{"formula": "HfTiZr2S8", "sg": "C222", "case": "+1.5% biaxial strain in the (100) plane", "xc": "GFN1-xTB (tight binding)", "ΔE vs. the undeformed cell [meV atom⁻¹]": 1.768, "⟨σ_∥⟩ (tension positive) [GPa]": 0.823}
{"formula": "monoclinic V2W3", "sg": "C2/m, No. 12", "case": "under uniaxial strain of +3.6% in the [001] direction, other dimensions fixed", "xc": "PBEsol", "remark": "doubtful", "ΔE vs. the undeformed cell [meV atom⁻¹]": 20.91}
{"formula": "argutite (GeO2)", "case": "under biaxial strain of +2% in the (100) plane", "xc": "rigid-ion Morse (force field)", "ΔE vs. the undeformed cell [meV atom⁻¹]": 11.99, "⟨σ_∥⟩ (tension positive) [GPa]": 9.985}
{"formula": "orthorhombic PtNiGe2", "sg": "Pmc2_1, No. 26", "case": "under biaxial strain of +2.4% in the (001) plane", "xc": "PBEsol", "remark": "doubtful", "ΔE vs. the undeformed cell [meV atom⁻¹]": 9.336}